1. the gas-phase dissociative ionization e⁻ + Fe(CO)4(PF3) → Fe(CO)4⁺ + PF3 + 2 e⁻: r2SCAN-D4//ωB97X-D3(BJ) (remark: not checked against measurements; the double hybrid and the other functionals disagree; a ground state's spin is unsure) 0 K thermochemical threshold energy 9.52 eV
2. monoclinic HfO2 (P21/c, no. 14), hafnium-site yttrium complexed with oxygen-site sulfur, charge 0, spin 1/2, on the O site with 3 Hf at a mean 2.08 Å, about C1 symmetry, nucleus: O with 3 Hf at 2.11 to 2.24 Å and 1 Y at 2.32 Å, 2.92 Å from the atom with the most spin: r2SCAN on HSE06 geometries (remark: this charge is never the stable one; in a test radical the isotropic part was over 25% off the all-electron value) ¹⁷O Fermi contact term -14.9 MHz, ¹⁷O dipolar hyperfine coupling T (A∥ = a_iso + 2T) -6.33 MHz
3. single Re adatom on clean AlN(10-10): transition-state theory on rev-vdW-DF2 with r2SCAN+rVV10's prefactor (remark: the same calculation in r2SCAN+rVV10 missed its lab check on barriers; assumes that the spin changes freely along the path; functionals disagree on its spin) hopping rate per path in the second easiest direction at 25 °C 1.5e-18 s⁻¹, hopping rate per path in the second easiest direction at 100 °C 2.7e-12 s⁻¹, hopping rate per path in the second easiest direction at 250 °C 3.7e-05 s⁻¹, hopping rate per path in the second easiest direction at 400 °C 0.33 s⁻¹
4. InP, indium-site tin complexed with phosphorus-site oxygen, most stable configuration of each charge state: DD-r2SCAN (remark: the pair may not be bound) lowest of the three principal elastic dipole components, charge +2, Fermi level pinned to the VBM (positive = lattice dilation) -6.1 eV, elastic dipole P_mid (intermediate eigenvalue, positive for outward expansion of the crystal), charge +2, EF = VBM -5.8 eV, largest eigenvalue of the defect force-dipole tensor at charge +2, with the Fermi level at the valence band edge (positive when the defect expands the lattice) 1.6 eV
5. beta-Ga2O3 (C2/m), Hf on Ga's site next to Mg on Ga's site, charge 0, on the Ga site with 6 O at 1.94 to 2.07 Å: r2SCAN net Bader charge of one oxygen atom located 1.3 Å from the centre of the defect -1.33 e, net Bader charge of one oxygen atom located 1.5 Å from the centre of the defect -1.36 e, net Bader charge of one oxygen atom located 2.4 Å from the centre of the defect -1.34 e, net Bader charge of one oxygen atom located 2.5 Å from the centre of the defect -1.35 e, q_Bader(O) averaged over 2 atoms 2.6 Å from the defect center -1.33 e, net Bader charge of one gallium atom located 2.8 Å from the centre of the defect 2.00 e
6. SrTiO3 glass, reaction Ti-O + NH3 → Ti-NH2 + H-O of one molecule with one Ti-O bond, at a single typical bond 1.78 Å long, where the attacked titanium has 4 Ti–O bonds and the leaving oxygen has 1 O–Ti and 3 O–Sr bonds, the reacting one at 99°, 108° and 133° to the others: r2SCAN+rVV10 (remark: a learned potential made the glass; other bonds change too; the attacked bond doesn't fully break) zero-point correction to ETS, with the free gas and the empty glass as reference 0.00 eV, ZPE-corrected minus uncorrected reaction energy (both measured from the free gas and the empty glass) 0.10 eV
7. extra W atom in amorphous fluorosilicate glass (SiOF) with 7% F, charge state q = +1, arithmetic mean over cells: DD-PBE0 on r2SCAN geometries (remark: not checked against measurements; the glass is a bond-switching model; a lower path may be missing) Em for migration 10 Å away from the lowest-energy site 2.01 eV
8. alpha-Al2O3 (R-3c, no. 167), aluminum-site lithium, total spin moment of 2 μB in the +2 charge state and 1 μB in the +1 charge state: r2SCAN (remark: the spin is unsure; one charge would lose its carrier to a band; from an extrapolated curve; such values missed their lab check) Franck–Condon energy EFC in final charge state +2, from the ground-state geometry of initial charge state +1 0.58 eV, dimensionless Huang–Rhys coupling constant S for the defect relaxing in charge state +2 from its charge +1 geometry 8.0
9. hydroxylated (0001) surface of hexagonal La2O3 with 10.0 OH groups per nm², reaction O-H* + O-TiCl3* → (O)2TiCl2* + HCl (later ligand exchange; following O-H* + TiCl4 → O-TiCl3* + HCl; the grafted Ti is bonded to one O and two OH of the surface), 1.20 nm² supercell: r2SCAN+rVV10 zero-point correction to ΔE_rxn, to the separated products -0.16 eV
10. a-In–Ga–Zn–O with cation ratio In:Ga:Zn = 5:1:6, O atom (neighbours Zn at 1.95 Å (which has 4 O), Zn at 1.97 Å (4 O), Zn at 1.97 Å (4 O), Zn at 2.13 Å (4 O); 2.77 Å from the defect) at interstitial H (charge -1; as H on metal; nearest metals Zn at 1.7 Å, Zn at 1.8 Å, Zn at 2.9 Å, Zn at 2.9 Å and In at 3.1 Å): r2SCAN (remark: not checked against measurements; a learned potential made the glass; usually not the lowest form at this charge; without the cell's charged background, about 0.2 eV higher per unit of positive charge; with the core hole its sign may differ) O 1s XPS binding energy shift (initial-state approximation) referenced to the mean of all O sites in the defect-free film 0.07 eV, initial-state O 1s core-level shift (CLS) from the same atom's binding energy in the pristine structure -0.32 eV
11. the second intermediate in the aqueous cleavage of the Si-Ge bond of SiH(GeH3)(OH)-GeH3 (a cluster model of SiGe) by OH⁻ with N(CH3)4⁺, 3 further explicit waters, etchant at 1 mol/L, its parts already together, associative path; at this point: with the bond broken and a new group on the center: B3LYP-D4/C-PCM Si–Ge distance to the leaving group 4.351 Å
12. hafnon (HfSiO4), oxygen vacancy complexed with hafnium-site lanthanum, charge 0, spin 1/2, about Cs symmetry, nucleus: La with 7 O at 2.30 to 2.46 Å, part of the defect, 3.57 Å from the atom with the most spin: PBEsol on HSE06 geometries (remark: this charge is never the stable one; the isotropic part lacks core polarization) isotropic HFCC for lanthanum-139 113 MHz, anisotropic ¹³⁹La hyperfine coupling constant b (A∥ = a + 2b) 29.1 MHz
13. amorphous HfO2 on amorphous InGaZnO4, Ga atom (bonded to 4 O at 1.82 to 1.91 Å; 3.2 Å from the defect's centre; 4.0 Å into the amorphous InGaZnO4 from the interface) at an O vacancy (charge 0; 2.4 Å into the amorphous InGaZnO4 from the interface) in a stack: PBEsol ΔSCF on HSE06 geometries (remark: atoms' shifts narrowly missed their lab check; one small model of the interface; includes a wider rearrangement of the stack; atoms move off their sites) Ga 2p BE shift vs. the same atom without the defect 0.18 eV, Ga 2p initial-state shift referenced to the same atom without the defect 0.18 eV, final-state contribution to the Ga 2p core-level shift relative to the same atom without the defect 0.00 eV
14. a single In adatom on bare cubic TaN(100), distorted: rev-vdW-DF2 (remark: the same calculation in r2SCAN+rVV10 missed its lab check on metal adatoms; a soft, vacancy-free slab, unlike the real crystal) Ead, free-atom reference (negative for exothermic adsorption) -2.285 eV
15. Se-site As in free-standing 1T-HfSe2 single layer: HSE06 (remark: depends on the cell's size; one charge is never the lowest in HSE06 (negative U); such values missed their lab check) (0/1+) defect level above the top of the valence band 0.33 eV, (0/1+) defect level below the bottom of the conduction band 1.03 eV, position of the +1/0 defect transition level relative to E_vac -5.81 eV
16. gaseous SiCl3(hmds), name: (bis(trimethylsilyl)amino)trichlorosilane: binary-encounter-Bethe (BEB) theory on Hartree-Fock orbitals with an ωB97M-V threshold (remark: this method missed its lab check) peak electron-impact TICS 35.6 Å²
17. amorphous In-Ga oxide (In:Ga = 1:5), Ga atom (bonded to 4 O at 1.81 to 1.90 Å), defect-free, quenched sample 5: LAK on r2SCAN geometries (remark: such values missed their lab check; a learned potential made the glass) nuclear quadrupole coupling constant C_Q of ⁷¹Ga -10.1 MHz
18. aqueous [Ti(C2H6O7P2)(H2O)4]⁺, octahedral, doublet, ligand bound by 2 phosphoryl O, protonated at alcohol O and phosphoryl O ×2; ligand, in any protonation state: 1-hydroxyethane-1,1-diphosphonate: B3LYP-D4/C-PCM with 12 explicit outer waters dav(Ti–O_phosphoryl) 2.002 Å, d_avg(Ti–OH₂) 2.097 Å, number of H-bonds donated to outer-shell waters 9, count of accepted hydrogen bonds from outer-sphere water 7
19. in-plane Ge diffusion at the Ir(111)/TiN(111) coincidence interface (Ti-terminated TiN), near-coincidence 16:13 cell, rotated through 13.9°, TiN layer under 0.8% and 0.8% in-plane strain: RPBE (remark: the same calculation in r2SCAN missed its lab check; an idealized interface; metastable, as the host can rebuild around the defect) energy of the Ge–vacancy pair on the Ir lattice sites above the Ge ground-state configuration there 0.95 eV
20. a Si dangling bond (backed by two Si and one O) near the interface of La-doped HfO2/SiO2 on Si(001), 0.5 Å into the Si from interface 1, the upper (001) face of Si against SiO2, total charge +1, reaction: Si-H → bare Si + H in a nearby bond: HSE06 (remark: one path at one site in one model; this method missed its lab check) ETS − EFS 0.57 eV
21. cubic In2O3, indium-site yttrium, In(C2) site, q = +2, without phonon-carrier scattering, n_def = 1e20 cm⁻³: PBEsol (partly with r2SCAN force constants) + T-matrix and Boltzmann transport (remark: the same calculation in r2SCAN missed its lab check on dopants that give free carriers; the defect's scattering is probably a little low) mean phonon-defect scattering rate at 0.5 THz (force-constant perturbation only) 0.11 ns⁻¹, mean phonon-defect scattering rate at 1 THz (force-constant perturbation only) 1.6 ns⁻¹, mean phonon-defect scattering rate at 1.5 THz (force-constant perturbation only) 8.7 ns⁻¹, mean phonon-defect scattering rate at 2 THz (force-constant perturbation only) 31 ns⁻¹, mean phonon-defect scattering rate at 3 THz (force-constant perturbation only) 82 ns⁻¹, mean phonon-defect scattering rate at 4 THz (force-constant perturbation only) 78 ns⁻¹
22. cleavage of adsorbed SiH4 to adsorbed SiH3 plus adsorbed H on Ni/Si-terminated NiSi(111) precovered to 1.9 dmap per nm², 1.54 nm² cell, dmap: 1-dimethylamino-2-propoxide: RPBE//rev-vdW-DF2 (remark: the layer has a lower arrangement that the search missed) transition-state energy referenced to the vapor-phase reactant 0.78 eV
23. interstitial Zr atom in amorphous hydrogenated silicon carbonitride, a-SiCN:H, containing 39 at.% H, charge state q = 0, arithmetic mean over cells: r2SCAN (remark: the glass is a bond-switching model) Bader net charge qB of Zr at the top of the migration barrier 2.08 e, M_tot at the migration TS 0.0 Bohr magnetons, d_min(Zr–X), X = any atom, migration saddle point 1.84 Å, strain energy of the glass at the transition state of migration 11.34 eV
24. CH4 on CH3-precovered Rh(211) (7.5 CH3/nm²), supercell area of 1.07 nm²: rev-vdW-DF2 adsorbate C–H bond length 1.10 Å